DFT results

HSE06 hybrid DFT gives Ga substituting for Mg adjacent to Li substituting for Mg in MgO (charge -1, spin 1/2, about C2v symmetry, nucleus: Mg with 6 O at 2.05 to 2.11 Å, 4.23 Å from the atom with the most spin, mean of 2 alike) (remark: this charge is never the stable one; the isotropic part lacks core polarization) a principal ²⁵Mg hyperfine value (smallest in size) of -6.58 MHz, a principal ²⁵Mg hyperfine value (middle in size) of -6.58 MHz and a principal ²⁵Mg hyperfine value (largest in size) of -7.55 MHz.